At the r2SCAN+SOC level, holes in MoO2F2 (space group Cmcm) shows a Seebeck coefficient at 600 K and a carrier concentration of 1e+18 cm⁻³ of 726 uV/K, a Seebeck coefficient at 600 K and a carrier concentration of 1e+19 cm⁻³ of 528 uV/K, a Seebeck coefficient at 600 K and a carrier concentration of 1e+20 cm⁻³ of 330 uV/K and a Seebeck coefficient at 600 K and a carrier concentration of 1e+21 cm⁻³ of 134 uV/K.
At the r2SCAN level, AlCu$_2$YSr$_2$O$_7$ (space group No. 46) shows an rms displacement of Cu along the a axis at 298 K of 0.096 Å, a r.m.s. amplitude of vibration of copper parallel to the b axis at 298 K of 0.059 Å, an rms thermal displacement of Cu atoms parallel to c at 298 K of 0.058 Å, an rms displacement of Al along the a axis at 298 K of 0.068 Å, a r.m.s. amplitude of vibration of aluminum parallel to the b axis at 298 K of 0.072 Å and an rms thermal displacement of Al atoms parallel to c at 298 K of 0.071 Å.